DFT results

Task: estimate the RPBE on rescaled r²SCAN geometries result for He trapped at a vacancy of N in TiN (Fm-3m) (He coordination: 3 Ti + 3 N) (remark: not checked against measurements).
Answer: interstitial He–vacancy binding energy without zero-point correction (positive = attractive) 1.55 eV and E_b(He–vacancy) for interstitial He (positive = bound, incl. r²SCAN ZPE) 1.61 eV

Q: What does r²SCAN+rVV10 give for SiMe4 adsorbed on bare amorphous InGaZnO4 (coverage 0.86 per nm², intact) (remark: one small patch, and a learned potential made the glass)?
A: The net charge of the adsorbed species by Bader partitioning is 0.09 e and the adsorption-induced vacuum level shift is -0.81 eV.

Task: estimate the r²SCAN+rVV10//rev-vdW-DF2 result for solid Ru(C5Me5)(S2CNMe2)(CO) (molecular crystal, sp. gr. P-1, Z(primitive) = 4) (remark: the same calculation in rev-vdW-DF2 missed its lab check on differences between like compounds).
Answer: vibrationless sublimation energy Δ_subE at 0 K 139.8 kJ mol⁻¹ and enthalpy of sublimation at 298 K, estimated as the static sublimation energy minus 2RT 134.9 kJ mol⁻¹

Q: What does transition-state theory on RPBE with r²SCAN+rVV10's prefactor give for a Mo adatom on a pseudomorphic monolayer of Nb on Mo(110) (remark: not checked against measurements; the added element's arrangement is assumed)?
A: The hopping rate per path in the easiest direction at 25 °C is 8e+06 s⁻¹, the hopping rate per path in the easiest direction at 100 °C is 9.7e+07 s⁻¹, the hopping rate per path in the easiest direction at 250 °C is 1.7e+09 s⁻¹ and the hopping rate per path in the easiest direction at 400 °C is 8e+09 s⁻¹.

Q: What does HISS give for Sb on N's site in wurtzite GaN (P63mc) (net spin 1 μB at charge +3 and 2 μB at charge +2) (remark: the spin is unsure; a lower electronic state was found; one vibration describes it poorly; such values missed their lab check)?
A: The S (q = +3, from the q = +2 geometry) is 27, the accepting-mode phonon energy ħΩ for charge state +3, along the +3/+2 configuration coordinate is 30 meV, the S (q = +2, from the q = +3 geometry) is 67, the accepting-mode phonon energy ħΩ for charge state +2, along the +3/+2 configuration coordinate is 32 meV and the luminescence band width at 0 K for capture of an electron by the defect with charge +3 is 0.43 eV.

Q: What does transition-state theory on r²SCAN+rVV10 give for the reaction O-H* + HfI4 → O-HfI3* + HI at a full inhibitor layer of acetic acid (bound by AcOH + OH* → C2H3O2* + H2O; 3.4 per nm²) on amorphous SiO₂ surface with an OH density of 4.1 nm⁻² (A = 1.45 nm², P = 10 Pa) (remark: not checked against measurements; one patch of a glass that a learned potential made; the slab has a lower form; with estimated vibrations)?
A: The Arrhenius-form activation energy for release of the gaseous product from the surface at 250 °C is 0.37 eV, the log10 of the pre-exponential factor for product desorption in s⁻¹ at 250 °C is 15.2 and the common logarithm of k_des in s⁻¹ for the volatile product at 250 °C is 11.6.

Q: What does transition-state theory on rev-vdW-DF2//r²SCAN+rVV10 give for the reaction O-[C3H9Si]* + AlMe2(OiPr) → O-AlMe(OiPr)* + [C3H9Si]Me (AlMe2(OiPr) = isopropoxodimethylaluminium) at a full inhibitor layer of (dimethylamino)trimethylsilane (bound by SiMe3(NMe2) + H* → SiC3H9* + C2H7N; 2.7 per nm²), less one molecule per cell, on amorphous Al₂O₃ surface with an OH density of 7.2 nm⁻² (A = 1.11 nm², P = 10 Pa) (remark: not checked against measurements; a higher saddle may lie on the way; one patch of a glass that a learned potential made; the slab has a lower form; with estimated vibrations)?
A: The base-10 logarithm of the unimolecular rate constant from the adsorbed state in s⁻¹ at 250 °C is -6.3.

Q: What does RPBE//rev-vdW-DF2 give for aluminum adlayer on aluminum-terminated Ni₂Al₃(10-11) (in-plane cell area 1.21 nm²) (remark: not checked against measurements)?
A: The adsorbate formation energy averaged over the layer, 0.8 nm⁻², taking Al(s) as the zero of energy for Al is -0.10 eV, the adsorbate formation energy averaged over the layer, 2.5 nm⁻², taking Al(s) as the zero of energy for Al is -0.18 eV and the adsorbate formation energy averaged over the layer, 4.1 nm⁻², taking Al(s) as the zero of energy for Al is -0.12 eV.

Q: What does RPBE on r²SCAN+rVV10 geometries give for a shorted capacitor of polar (Pca21) Hf0.5Zr0.5O2 (001) between Mo(110) electrodes (8 cation planes thick, ordered alloy, bcc Mo strained to fit the film, abrupt single-domain model, polarization counted from cubic fluorite, with La in place of all the outermost cations and 1/2 O removed for each outermost cation at its top interface) (remark: not checked against measurements; such voltages were far off in lab checks, mostly with the wrong sign)?
A: The V_bi at D = 0 (top electron barrier minus bottom) is 0.39 V.

Task: estimate the PBEsol on HSE06 geometries result for a vacancy of O in monoclinic ZrO2 (P21/c) (charge -1, spin 1/2, on the O site with 4 Zr at a mean 2.21 Å, about C1 symmetry, nucleus: Zr with 7 O at 2.05 to 2.29 Å, 5.81 Å from the atom with the most spin).
Answer: Voronoi spin population of the atom 0.020 electrons

Q: What does transition-state theory on r²SCAN+rVV10 give for the reaction [C6H4N3]* + HfCp(NMe2)3 → NMe2* + [C6H4N3]Hf(C5H5)(NMe2)2 (HfCp(NMe2)3 = (cyclopentadienyl)tris(dimethylamido)hafnium) at a full inhibitor layer of benzotriazole (bound by benzotriazole + NH2* → C6H4N3* + NH3; 3.4 per nm²) on amorphous Si₃N₄ with surface densities of 4.3 NH₂ and 4.3 NH per nm² (A = 1.16 nm², P = 10 Pa) (remark: not checked against measurements; from a constrained structure, not a true saddle; its edge-sharing tetrahedra may be unusually reactive; one patch of a glass that a learned potential made; the slab has a lower form; with estimated vibrations)?
A: The Arrhenius activation energy of the reaction from the adsorbed state at 250 °C is 5.00 eV, the log10(A / s⁻¹) for the reaction from the adsorbed state at 250 °C is 11.0, the base-10 logarithm of the unimolecular rate constant from the adsorbed state in s⁻¹ at 250 °C is -37.2 and the log10 of the fraction of impinging molecules that react at 250 °C is -50.2.

Task: estimate the ωB97M-V//ωB97X-D3(BJ) result for the gas-phase dissociative ionization e⁻ + CH2(SiCl3)2 → SiCl3CH2SiCl2 + Cl⁺ + 2 e⁻ (parent molecule: bis(trichlorosilyl)methane) (remark: not checked against measurements).
Answer: thermochemical threshold at 0 K 17.84 eV

Q: What does rev-vdW-DF2 give for CH₃CH(CH₃)NCHCH₃(ads) on NiSi(111) with Ni/Si termination?
A: The zero-point energy change on adsorption (ΔZPE) is 0.07 eV, the net charge of the adsorbed species by Bader analysis is -1.37 e, the ΔΦ_ads at an area of 1.16 nm² per adsorbate is -0.84 eV and the upper end of the adsorbate's harmonic vibrational spectrum is 3039 1/cm.

Q: What does HSE06 hybrid DFT give for interstitial hydrogen in amorphous gallium zinc oxide (Ga:Zn = 2:1) (simulation cell of 168 atoms, sample ID 5, Fermi level at the conduction band bottom, energies vs. ½H₂) (remark: a learned potential made the glass; the activation energy is too high, to judge by measurements)?
A: The E_f + E_m (lowest formation energy, long-range migration barrier), q = +1 is 0.99 eV.

Task: estimate the PBEsol on r²SCAN+rVV10 geometries result for a wurtzite Al₀.₆₇Sc₀.₃₃N(0001) capacitor with short-circuited Al(111) electrodes (8 cation planes thick, ordered alloy with zigzag chains of the rarer cation, fcc Al strained to fit the film, abrupt single-domain model, with 1/3 N removed for each outermost cation at its top interface) (remark: not checked against measurements; an electrode reconstructed).
Answer: interface-averaged electron Schottky barrier in the up-polarized state minus that in the down-polarized state -0.22 eV and ΔE (P_up state minus P_down state) 0.27 J/m^2

Task: estimate the HSE06 on r²SCAN geometries result for a Ga atom (bonded to 4 O at 1.82 to 1.86 Å) in amorphous InGaZnO_x (In/Ga/Zn molar ratio 1/1/2) (defect-free quenched configuration #2) (remark: such values missed their lab check; a learned potential made the glass).
Answer: nuclear quadrupole coupling constant C_Q of ⁷¹Ga 18.3 MHz